First-principles data

Cr4AgZnS8 (space group F-43m) by r2SCAN meta-GGA → density of states within about 0.4 eV of the Fermi energy 0.298 states/eV per atom, spin polarisation near the Fermi level 72.55 %, largest local magnetic moment (spin contribution) 2.778 Bohr magnetons
H2HgNCl (space group Pmma) by HSE06+D3 → theoretical energy gap 3.87 eV
Ge5Si3C2 (space group Imm2) by PET-OMAD-S (machine-learned potential) → elastic-constant Debye temperature TD 451.0 K
LaAgZn2 (space group Fm-3m), Sn on the Zn site, 1 in 16 by r2SCAN+SOC (remark: doubtful: it includes the strain energy of another functional's geometry) → substitution energy E_sub -0.32 eV
Sc6MoAs2 (space group P-62m), (10-10)-oriented surface, 12.6 Å film by GGA-PBEsol → density of states within about 0.2 eV of the Fermi energy 0.888 states/eV per atom
InGaS2 (space group P21/m), (010)-oriented surface, 11.0 Å film by r2SCAN+D3(BJ)-ATM → surface energy per unit area 0.36 J/m^2
Rb2ZnPo2 (space group Ibam), neutral missing Po atom, 30-atom cell by r2SCAN meta-GGA → average outward relaxation of the first-neighbor shell around the defect -0.417 angstrom, maximum host-atom displacement 0.583 angstrom
Sr2RuGa (space group R3m), Al substituting for Ga, 14.3% Al by GGA-PBEsol → density of states within about 0.4 eV of the Fermi energy 0.687 states/eV per atom
ScIrRh6 (space group Fm-3m), neutral Ir antisite on the Rh site, 32-atom cell by HSE06 hybrid DFT → density of states within about 0.4 eV of the Fermi energy 0.619 states/eV per atom
AuAl (space group Pnma) by HSE06 hybrid DFT → density of states within about 0.4 eV of the Fermi energy 0.202 states/eV per atom
Sr2TaNO3 (space group Cmcm) by r2SCAN meta-GGA (remark: doubtful) → electron effective mass 0.30 m₀
SrAgGe3 (space group I4mm) by PET-OMat-S (machine-learned potential) → C44 25.13 GPa, Voigt-Reuss-Hill Poisson ratio ν_VRH 0.366, polycrystalline P-wave velocity 3.664 km/s, vt (polycrystal) 1.684 km/s, elastic-constant Debye temperature TD 199.4 K